Formula & System & Method & Remark & s-orbital spin population in the atom's PAW sphere [electrons] & p-orbital spin population in the atom's PAW sphere [electrons] & d component of the site-projected spin magnetisation (PAW sphere) [electrons] \\
\hline
a-InGaZnO$_4$ (cooling rate 3 K/ps) & Ga atom (neighbours O at 1.82, 1.85 and 1.90 Å; nearest metal Ga at 3.11 Å; 1.86 Å from the defect) with the most spin in its sphere at an O vacancy (charge +1; the missing O was bonded to 1 Ga and 3 Zn; nearest metals Ga at 1.9 Å, Zn at 2.1 Å, Zn at 2.8 Å, Zn at 3.1 Å and Ga at 3.3 Å) & LAK on r²SCAN geometries & a learned potential made the glass; it may ionize in a larger cell; this form is never the stable one in HSE06 & 0.117 & 0.113 & -0.001 \\